Computed values

compound & case & functional & remark & ¹⁷O C_Q [MHz] \\
\hline
amorphous InGaZnO4 & O atom (bonded to 1 In, 1 Ga and 2 Zn; 3.19 Å from the defect) at interstitial H (charge -1; as a hydroxyl; nearest metals Ga at 2.4 Å, Ga at 2.5 Å, Zn at 2.8 Å, Ga at 2.9 Å and Ga at 3.1 Å) & LAK on r2SCAN geometries & such values missed their lab check; a learned potential made the glass; metals trap two of the electrons, and in HSE06 such forms are almost never as stable as charge +1 & 2.70 \\